formula & symmetry & method & result \\
\hline
normal spinel magnesium aluminum oxide & - & DFT-r2SCAN & mean on-site interatomic force constant (IFC) for Mg 239 N/m; mean on-site interatomic force constant (IFC) for Al 334 N/m; mean on-site interatomic force constant (IFC) for O 279 N/m \\
Cu2BeSnSe4 & I-4 & DFT-r2SCAN & mean on-site interatomic force constant (IFC) for Cu 61 N/m; mean on-site interatomic force constant (IFC) for Be 104 N/m; mean on-site interatomic force constant (IFC) for Sn 179 N/m; mean on-site interatomic force constant (IFC) for Se 138 N/m \\
triclinic ZnInGaSeS3 & P1 & DFT-r2SCAN & mean on-site interatomic force constant (IFC) for Zn 102 N/m; mean on-site interatomic force constant (IFC) for In 157 N/m; mean on-site interatomic force constant (IFC) for Ga 180 N/m; mean on-site interatomic force constant (IFC) for Se 136 N/m; mean on-site interatomic force constant (IFC) for S 142 N/m \\
BiAlCl6 & P21/c & r²SCAN+rVV10 & mean on-site interatomic force constant (IFC) for Bi 143 N/m; mean on-site interatomic force constant (IFC) for Al 261 N/m; mean on-site interatomic force constant (IFC) for Cl 88 N/m \\
hexagonal Sr(BF4)3 & P6_3/m & DFT-r2SCAN & mean on-site interatomic force constant (IFC) for Sr 90 N/m; mean on-site interatomic force constant (IFC) for B 426 N/m; mean on-site interatomic force constant (IFC) for F 200 N/m \\
orthorhombic copper antimony ditelluride & Pnma & r²SCAN+rVV10 & mean on-site interatomic force constant (IFC) for Cu 72 N/m; mean on-site interatomic force constant (IFC) for Sb 81 N/m; mean on-site interatomic force constant (IFC) for Te 107 N/m \\
trigonal zirconium oxide Zr6O & P-31m & DFT-r2SCAN & mean on-site interatomic force constant (IFC) for Zr 134 N/m; mean on-site interatomic force constant (IFC) for O 144 N/m \\
Sr2Cu2CoO2Se2 & I4/mmm & DFT-r2SCAN & mean on-site interatomic force constant (IFC) for Sr 103 N/m; mean on-site interatomic force constant (IFC) for Cu 35 N/m; mean on-site interatomic force constant (IFC) for Co 147 N/m; mean on-site interatomic force constant (IFC) for O 128 N/m; mean on-site interatomic force constant (IFC) for Se 100 N/m \\
monoclinic C4H6CaN6O8P2 & P2_1/c & r²SCAN+rVV10 & mean on-site interatomic force constant (IFC) for Ca 158 N/m; mean on-site interatomic force constant (IFC) for C 919 N/m; mean on-site interatomic force constant (IFC) for P 1005 N/m; mean on-site interatomic force constant (IFC) for O 415 N/m; mean on-site interatomic force constant (IFC) for N 754 N/m; mean on-site interatomic force constant (IFC) for H 244 N/m \\
petedunnite (CaZnSi2O6) & C2/c & DFT-r2SCAN & mean on-site interatomic force constant (IFC) for Ca 130 N/m; mean on-site interatomic force constant (IFC) for Zn 145 N/m; mean on-site interatomic force constant (IFC) for Si 727 N/m; mean on-site interatomic force constant (IFC) for O 315 N/m \\
orthorhombic samarium(III) bromide & Cmcm & r²SCAN+rVV10 & mean on-site interatomic force constant (IFC) for Sm 124 N/m; mean on-site interatomic force constant (IFC) for Br 71 N/m \\
monoclinic Ba2GeTe5 & Cm & r²SCAN+rVV10 & mean on-site interatomic force constant (IFC) for Ba 38 N/m; mean on-site interatomic force constant (IFC) for Ge 152 N/m; mean on-site interatomic force constant (IFC) for Te 75 N/m \\
LiInW2O8 & C2/c & DFT-r2SCAN & mean on-site interatomic force constant (IFC) for Li 35 N/m; mean on-site interatomic force constant (IFC) for In 249 N/m; mean on-site interatomic force constant (IFC) for W 771 N/m; mean on-site interatomic force constant (IFC) for O 265 N/m \\
β-magnesium dichloride & - & r²SCAN+rVV10 & mean on-site interatomic force constant (IFC) for Mg 99 N/m; mean on-site interatomic force constant (IFC) for Cl 81 N/m \\
triclinic ZnTaO3F & P-1 & DFT-r2SCAN & mean on-site interatomic force constant (IFC) for Zn 178 N/m; mean on-site interatomic force constant (IFC) for Ta 649 N/m; mean on-site interatomic force constant (IFC) for O 268 N/m; mean on-site interatomic force constant (IFC) for F 112 N/m \\
tetragonal FeIn(AsO4)2 & I-4m2 & r²SCAN+U & mean on-site interatomic force constant (IFC) for Fe 140 N/m; mean on-site interatomic force constant (IFC) for In 245 N/m; mean on-site interatomic force constant (IFC) for As 758 N/m; mean on-site interatomic force constant (IFC) for O 269 N/m \\